First-principles data

[DFT-LDA] CaSc2In3 (P2/m): electronic density of states near the Fermi level (within about 0.4 eV) = 0.831 states/eV per atom
[DFT-LDA] In2Ga3P3Te3 (Pmm2, no. 25): electronic density of states near the Fermi level (within about 0.4 eV) = 0.120 states/eV per atom
[r²SCAN+D3(BJ)-ATM] AlB2-type ZrB2: electronic density of states near the Fermi level (within about 0.4 eV) = 0.092 states/eV per atom
[BEEF-vdW] K2InLiTeSe (I212121), on the lattice of K2NaLiTeSe: electronic density of states near the Fermi level (within about 0.4 eV) = 0.178 states/eV per atom
[r²SCAN] InAl6Sb3As4 (C2/m, no. 12), external pressure of 8 GPa: electronic density of states near the Fermi level (within about 0.4 eV) = 0.302 states/eV per atom
[AM05] Y6NiPdAg4 (C2/m, no. 12): electronic density of states near the Fermi level (within about 0.4 eV) = 0.745 states/eV per atom
[HSE12] TiN (Cmcm, no. 63), fixed MoN cell: electronic density of states near the Fermi level (within about 0.4 eV) = 0.393 states/eV per atom
[GGA-PBEsol] Zr8HfTiGa2 (I4/mmm): electronic density of states near the Fermi level (within about 0.4 eV) = 1.165 states/eV per atom, maximum phonon frequency at Γ (simulation cell) = 221.1 cm^-1, mixing energy relative to Zr4TiGa and Zr4HfGa in the P4/mmm structure = 1.601 meV/atom
[GGA-PBEsol] Sc3In2Ga (P4/mmm): electronic density of states near the Fermi level (within about 0.4 eV) = 0.830 states/eV per atom
[DFT-LDA] Ni3ZnC (Pm-3m): electronic density of states near the Fermi level (within about 0.4 eV) = 0.701 states/eV per atom
[GGA-PBEsol] Hf2TaNb3C4 (C2, no. 5): electronic density of states near the Fermi level (within about 0.4 eV) = 0.329 states/eV per atom, G_VRH = 138.1 GPa, VRH Young's modulus = 342.4 GPa, maximum phonon frequency at Γ (simulation cell) = 689.4 cm^-1, mixing energy relative to HfNb2C2 and HfTa2C2 in the Immm structure = -1.299 meV/atom, isotropic Poisson ratio (VRH) = 0.240
[HSE] Y2CuLiC (P4/mmm, no. 123): electronic density of states near the Fermi level (within about 0.4 eV) = 0.630 states/eV per atom, maximum phonon frequency at Γ (simulation cell) = 600.2 cm^-1
[GGA-PBEsol] Ir2PtNiAl2 (P4mm, no. 99): electronic density of states near the Fermi level (within about 0.4 eV) = 0.788 states/eV per atom
[MS-PBEl] MgSi (Pnma): electronic density of states near the Fermi level (within about 0.4 eV) = 0.259 states/eV per atom
[HSE] Pd5Pt3Si4 (I-42m): electronic density of states near the Fermi level (within about 0.4 eV) = 0.267 states/eV per atom, G_VRH = 63.83 GPa, VRH Young's modulus = 172.5 GPa, maximum phonon frequency at Γ (simulation cell) = 410.4 cm^-1, mixing energy relative to Pt2Si and Pd2Si in the I4/mmm structure = -17.51 meV/atom, isotropic Poisson ratio (VRH) = 0.351
[TM] VPt3 (Fmmm, no. 69): electronic density of states near the Fermi level (within about 0.4 eV) = 0.900 states/eV per atom, spin polarization near the Fermi level = 26.56 %, maximum local spin moment = 0.741 μB [observed: VPt3 (phase not stated): ordered moment = 1 μB (for V, 1.7 K, atomically ordered)]